Simulation summary

Q: What does DFT-r2SCAN give for Y2TiPt4Ga3 in P-4m2?
A: The mean Y Bader volume is 15.5 Å3, the mean Ti Bader volume is 10.7 Å3, the mean Pt Bader volume is 24.7 Å3 and the mean Ga Bader volume is 14.4 Å3.

Q: What does r2SCAN+U give for Ca₂NiTeO₆ in P2₁/c?
A: The mean Ca Bader volume is 11.3 Å3, the mean Ni Bader volume is 8.8 Å3, the mean Te Bader volume is 8.3 Å3 and the mean O Bader volume is 12.7 Å3.

Q: What does DFT-r2SCAN give for Sc₅Au₂ in Ibam?
A: The mean Sc Bader volume is 13.9 Å3 and the mean Au Bader volume is 41.3 Å3.

Q: What does DFT-r2SCAN give for CaPt₆CuB₂ in P6/mmm?
A: The mean Ca Bader volume is 11.6 Å3, the mean Pt Bader volume is 18.2 Å3, the mean Cu Bader volume is 13.7 Å3 and the mean B Bader volume is 5.8 Å3.

Task: estimate the DFT-r2SCAN result for Sr₂MgNpS₅ in Cmc2₁.
Answer: mean Sr Bader volume 19.1 Å3, mean Mg Bader volume 6.1 Å3, mean Np Bader volume 19.2 Å3 and mean S Bader volume 31.3 Å3

Task: estimate the DFT-r2SCAN result for MgPd₅Ag₄ in P4/mmm.
Answer: mean Mg Bader volume 5.4 Å3, mean Pd Bader volume 18.2 Å3 and mean Ag Bader volume 15.9 Å3

Task: estimate the DFT-r2SCAN result for Y3Pd4As4 in Immm.
Answer: mean Y Bader volume 15.1 Å3, mean Pd Bader volume 18.5 Å3 and mean As Bader volume 21.8 Å3

Q: What does DFT-r2SCAN give for FrOH·H₂O in Amm2?
A: The mean Fr Bader volume is 39.6 Å3, the mean O Bader volume is 18.2 Å3 and the mean H Bader volume is 1.6 Å3.